First-principles data

| Compound | Symmetry | Functional | Result |
|---|---|---|---|
| Y2MgAg | P4/mmm, No. 123 | DFT (r2SCAN) | distance between the nearest yttrium and silver atoms 3.21 Å; distance between the nearest yttrium and magnesium atoms 3.21 Å |
| TlPuF4 | P4/mmm, No. 123 | DFT (r2SCAN) | distance between the nearest plutonium and fluorine atoms 2.40 Å; distance between the nearest thallium and fluorine atoms 2.83 Å |
| TlYCdCl6 | P-31c, No. 163 | r2SCAN+rVV10 | distance between the nearest cadmium and chlorine atoms 2.63 Å; distance between the nearest yttrium and chlorine atoms 2.64 Å; distance between the nearest thallium and chlorine atoms 3.16 Å |
| GaOF | P21/c, No. 14 | DFT (r2SCAN) | distance between the nearest gallium and oxygen atoms 1.82 Å; distance between the nearest gallium and fluorine atoms 1.87 Å |
| Ta2Pt9Ag | P4/mmm, No. 123 | DFT (r2SCAN) | distance between the nearest tantalum and platinum atoms 2.68 Å; smallest platinum–platinum separation d_min 2.77 Å; distance between the nearest platinum and silver atoms 2.82 Å |
| Cs3PrEr2Te6 | C2/m, No. 12 | r2SCAN+rVV10 | distance between the nearest erbium and tellurium atoms 3.08 Å; distance between the nearest praseodymium and tellurium atoms 3.19 Å; distance between the nearest cesium and tellurium atoms 3.72 Å |
| Y2BiF11 | Ibam, No. 72 | DFT (r2SCAN) | distance between the nearest bismuth and fluorine atoms 2.10 Å; distance between the nearest yttrium and fluorine atoms 2.11 Å |
| B2 nickel monoaluminide | Pm-3m, No. 221 | DFT (r2SCAN) | distance between the nearest nickel and aluminum atoms 2.48 Å |
| Ca2AgGa2 | P4/mbm, No. 127 | DFT (r2SCAN) | smallest gallium–gallium separation d_min 2.56 Å; distance between the nearest silver and gallium atoms 2.81 Å; distance between the nearest calcium and gallium atoms 3.06 Å |
| AlSnPo | R-3m, No. 166 | r2SCAN+rVV10 | distance between the nearest aluminum and tin atoms 2.64 Å; distance between the nearest aluminum and polonium atoms 2.82 Å |
| PrAgAs2 | Pnma, No. 62 | DFT (r2SCAN) | smallest arsenic–arsenic separation d_min 2.58 Å; distance between the nearest silver and arsenic atoms 2.76 Å; distance between the nearest praseodymium and arsenic atoms 3.06 Å |
| Y3AuGa3Ge2 | P-62m, No. 189 | DFT (r2SCAN) | distance between the nearest gold and gallium atoms 2.72 Å; distance between the nearest gallium and germanium atoms 2.74 Å; distance between the nearest yttrium and gold atoms 2.91 Å |
| CsBi | P21/c, No. 14 | r2SCAN+rVV10 | smallest bismuth–bismuth separation d_min 3.02 Å; distance between the nearest cesium and bismuth atoms 3.84 Å |
| Nb2Mn3Co | R-3m | DFT (r2SCAN) | distance between the nearest manganese and cobalt atoms 2.44 Å; distance between the nearest niobium and manganese atoms 2.86 Å |
| Tl2Pb3NpSe6 | C2/m, No. 12 | r2SCAN+rVV10 | distance between the nearest neptunium and selenium atoms 2.83 Å; distance between the nearest lead and selenium atoms 2.94 Å; distance between the nearest thallium and selenium atoms 3.16 Å |
| MgV8O20 | Pm | r2SCAN+U+rVV10 | distance between the nearest vanadium and oxygen atoms 1.57 Å; distance between the nearest magnesium and oxygen atoms 1.96 Å |